Calculated properties

Substitutional Pb on the Nb site in MAX-phase Nb2GaC (substituted fraction x = 1/16) was studied in r2SCAN, where its a-axis length equals 3.148 angstrom, its lattice constant c equals 13.80 angstrom, its average of the 3 shortest interatomic distances from the doping site equals 2.694 angstrom and its relative change in volume per atom equals 2.493 %.
Within PBEsol, the (11-20) facet of CaPtGa [P-6m2, #187] (d_slab = 6.4 Å) is found to have a surface energy γ of 1.21 J/m².
Zn substituting for Cu (site 3 of 6) in AgCu2 [Cm] (1 in 24) was studied in MACE-MPA-0 (machine-learned potential), where its substitution energy equals -0.35 eV.
Within r2SCAN, the neutral Mg vacancy in MgIn2SnO6 [R3, #146] (40-atom supercell) is found to have a mean outward relaxation of the nearest neighbours around the defect of 0.138 angstrom and a largest displacement of a host atom of 0.212 angstrom.